DFT results

trigonal TaSi₂ (P3₂12, No. 153), Be_Si, 1 out of 18
functional: r2SCAN
lattice constant a: 4.766 Å
lattice constant c: 6.557 Å
mean distance from the doped site to its 14 nearest neighbours: 2.810 Å
change in volume per atom: -0.564 %

tetragonal Ta₂NbRu₃ (P4/mmm, No. 123)
functional: r2SCAN
lattice constant a: 3.058 Å
lattice constant c: 10.23 Å

trigonal Zr₆FeSb₂ (P31m, No. 157), Sc_Zr (14-fold site), 1 out of 18
functional: r2SCAN
lattice constant a: 7.796 Å
lattice constant c: 3.636 Å
mean distance from the doped site to its 2 nearest neighbours: 2.613 Å
change in volume per atom: -0.047 %

Nb2Mo3 (P4/mmm)
functional: r2SCAN
lattice constant a: 3.204 Å
lattice constant c: 16.06 Å